Simulation summary

At the DFT-r2SCAN level, dissolved Rh in Os (P63/mmc) (remark: this method missed its lab check on differences between solutes) shows an equilibrium activation energy of diffusion by vacancies, from its most stable site of 6.30 eV.

According to PBEsol on r2SCAN geometries, Ir impurity in Re (P63/mmc) (remark: the same calculation in r2SCAN missed its lab check on differences between solutes) has an equilibrium activation energy of diffusion by vacancies, from its most stable site of 5.94 eV.

According to optB86b-vdW on r2SCAN geometries, dissolved Ca in Rh (Fm-3m) (remark: the same calculation in r2SCAN missed its lab check on differences between solutes) has an equilibrium activation energy of diffusion by vacancies, from its most stable site of 3.38 eV.

According to optB86b-vdW on r2SCAN geometries, Zn impurity in Zr (P63/mmc) (remark: the same calculation in r2SCAN missed its lab check on differences between solutes) has an equilibrium activation energy of diffusion by vacancies, from its most stable site of 2.96 eV.

According to PBEsol on r2SCAN geometries, Y impurity in Al (Fm-3m) (remark: the same calculation in r2SCAN missed its lab check on differences between solutes) has an equilibrium activation energy of diffusion by vacancies, from its most stable site of 1.05 eV.

According to optB86b-vdW on r2SCAN geometries, Zr impurity in Hf (P63/mmc) (remark: the same calculation in r2SCAN missed its lab check on differences between solutes) has an equilibrium activation energy of diffusion by vacancies, from its most stable site of 3.22 eV.

According to optB86b-vdW on r2SCAN geometries, K impurity in Mo (Im-3m) (remark: the same calculation in r2SCAN missed its lab check on differences between solutes) has an equilibrium activation energy of diffusion by vacancies, from its most stable site of 3.69 eV.

At the optB86b-vdW on r2SCAN geometries level, Si impurity in W (Pm-3n) (remark: the same calculation in r2SCAN missed its lab check on differences between solutes) shows an equilibrium activation energy of diffusion by vacancies, from its most stable site of 5.85 eV.

At the RPBE on r2SCAN geometries level, Bi impurity in Ta (Im-3m) (remark: the same calculation in r2SCAN missed its lab check on differences between solutes) shows an equilibrium activation energy of diffusion by vacancies, from its most stable site of 3.39 eV.